Calculations on a sheet of NdLaS6 with HSE06 yield a computed bandgap energy of 0.0 eV.

With HSE06@PBE, we obtain for Ba2AgSb (Fm-3m, #225) (-1% biaxial strain in the (110) plane) a computed bandgap energy of 0.5 eV.

Calculations on W2Mo2S7Te (P3m1, #156) with HSE06@PBE yield a computed bandgap energy of 0.8 eV.

With HSE06, we obtain for Pb6SnS7 (R-3m) a computed bandgap energy of 0.8 eV.

With LDA, we obtain for MgCd3Te4 (P3m1) a computed bandgap energy of 1.0 eV.

Calculations on ordered Ge0.75Si0.25 (P-4m2, #115) with GFN1-xTB (tight binding) yield a computed bandgap energy of 0.2 eV.

With PBE, we obtain for IrPtGeSi (Pm, #6) a computed bandgap energy of 0.0 eV.

With r²SCAN, we obtain for NbWTi2O8 (Immm, #71) (+4.5% uniaxial strain along [100]) a computed bandgap energy of 0.0 eV.

With HSE03, we obtain for 2H-AlP a computed bandgap energy of 2.5 eV. When AlP (F-43m) is measured, the band gap is 2.52 eV (0 K, indirect).

Calculations on LuTaO4 (I-4m2, #119) with WC yield a computed bandgap energy of 2.5 eV.

Calculations on BaO (P4/nmm) with HSE06 yield a computed bandgap energy of 4.9 eV. Experiment gives BaO (rocksalt, Fm-3m) a band gap of 4.0 eV.

Calculations on Hf8N5 (P-4m2, #115) (+1.2% uniaxial strain along [001]) with PBEsol yield a computed bandgap energy of 0.0 eV.

Calculations on Sr2TiSnO6 (I4/m, #87) with LDA+U yield a computed bandgap energy of 3.2 eV.

Calculations on Al2O3 (R3m) (+0.75% biaxial strain in the (0001) plane) with revTPSS yield a computed bandgap energy of 4.0 eV. When unstrained Al2O3 (phase not stated) is measured, the band gap is 9.0 eV (bulk).

Calculations on B1 LiH (-2.4% biaxial strain in the (111) plane) with GW (G0W0@PBE) yield a computed bandgap energy of 4.8 eV.

With HSE03, we obtain for ordered Sn0.5Si0.5O2 (P2, #3) (-1% biaxial strain in the (001) plane) a computed bandgap energy of 4.2 eV.